First-principles data

| crystal | space group | case | expt. | theory | remark | result |
|---|---|---|---|---|---|---|
| yttrium lithium fluoride | #88 | - | density = 3.99 g/cm³ (scheelite, 300 K) | r2SCAN+rVV10 | - | density 4.05 g/cm³; energy above competing phases 1 meV/atom; cohesive energy 5.68 eV/atom |
| KLi₃Nb₄O₈ | #164 | - | - | r2SCAN | - | volume 10.3 Å³ per atom |
| Ti₂CBr₂ | #166 | - | - | r2SCAN+rVV10 | - | theoretical band gap 0.00 eV |
| BaCdO₂ | #62 | - | - | r2SCAN+rVV10 | - | formation energy -2.12 eV per atom |
| as-grown diamond (C) with 10^20.03 cm⁻³ B doping (growth temperature 1700 °C) | - | - | - | HSE (25% exact exchange, 33% in cubic BN) defect energies in mass action | - | log10 of the holes per cm³ 18.85; log10 of the solubility per cm³ 19.82; supersaturation 0.159 eV |
| HfO2: the (−111) surface of monoclinic HfO2 with 1 N, 1 O and 2 H added, structure 4d0846 | - | - | - | r2SCAN | - | energy from the start -5.21 eV |
| BaRu2Si2 | I4/mmm | (001) surface | - | PBE | - | work function 1.43 eV |
| CsIrSn | #129 | - | - | PBE | - | density 5.90 g/cm³; cohesive energy 3.83 eV/atom; states at Fermi level 0.33 per eV per atom |
| WS₂ grown at 1100 °C (anion share 0.9) with Nb at a doping level of 10^20.7 cm⁻³ | - | - | - | VASP (PBEsol) | an upper limit | log10 of the compensating charge per cm³ 12 |
| YBi₃(AsO₄)₄ | #1 | - | - | r2SCAN | - | magnetic moment 0.00 μB per atom |
| Si: silicon with 1 As and 1 B added, and 1 Si removed, in charge state +1, structure 87adea | - | - | - | r2SCAN | - | energy from the start -0.64 eV |
| Zn-doped (10^19.8 cm⁻³) GaSb alloyed with 12% AlSb and grown at 700 °C with an anion share of 1 | - | - | - | VASP (PBEsol with hybrid band edges) | - | log10 of the holes per cm³ 19.80; log10 of the solubility per cm³ 20.48; supersaturation -0.364 eV |
| H/3C-SiC(111) (Si face, ε = +1%) | - | - | - | PBEsol | - | grafting energy 0.000 eV per site |
| CsInZr₂O₆ | #2 | - | - | HSE06 | - | theoretical band gap 5.40 eV |
| sodium tetrachloromercurate | #55 | - | - | r2SCAN+rVV10 | - | density 3.93 g/cm³; energy above competing phases 16 meV/atom; cohesive energy 2.75 eV/atom |
| lanthanum diantimonide | #139 | - | - | PBE | - | magnetic moment 0.00 μB per atom |
| ErPS | Pnma | - | - | r2SCAN | - | density 6.61 g/cm³; energy above competing phases -41 meV/atom |
| HfPt₂ | #62 | - | - | r2SCAN | - | volume 16.8 Å³ per atom |
| Nd4CdS5F4 | P4/nmm | - | - | PBEsol | - | formation energy -2.68 eV per atom |
| SbIO6 | P312 | - | - | r2SCAN+rVV10 | - | formation energy -0.68 eV per atom |
| Cd₂SnS₄ | #82 | - | - | HSE06+D3 | - | formation energy -0.60 eV per atom |
| TaC on 2.5 nm HfO2 and 0.5 nm SiO2, oxygen plane with 3 N, contact plane with 1 Mo | - | - | - | PBEsol interface line-up with HSE06 oxide band edges | - | effective work function 4.24 eV |
| zirconium monofluoride | #166 | - | - | r2SCAN+rVV10 | - | density 5.60 g/cm³; energy above competing phases 64 meV/atom; cohesive energy 5.92 eV/atom; states at Fermi level 0.21 per eV per atom |
| NdIrGe2 | Immm | - | - | PBEsol | - | density 10.29 g/cm³; states at Fermi level 0.37 per eV per atom |
| Ce₄H(NH₂)₃N₄ | #8 | - | - | PBEsol | - | formation energy -0.87 eV per atom |
| Ag₃Te₂ | #129 | (001) facet | - | r2SCAN | - | work function 5.40 eV |
| PdHg₂ | #123 | - | - | r2SCAN | - | magnetic moment 0.00 μB per atom |
| LaInI | R-3m | - | - | r2SCAN | - | formation energy -1.23 eV per atom |
| Bi₉Zn₂Br₉ | #150 | - | - | r2SCAN | - | density 5.60 g/cm³; energy above competing phases 85 meV/atom; cohesive energy 2.28 eV/atom |
| gadolinium oxybromide | #59 | - | - | r2SCAN+rVV10 | - | formation energy -3.09 eV per atom |
| Y₃O₄I | #123 | - | - | r2SCAN | - | formation energy -3.42 eV per atom |
| cadmium hexafluorozirconate | #148 | - | - | r2SCAN | - | volume 17.3 Å³ per atom |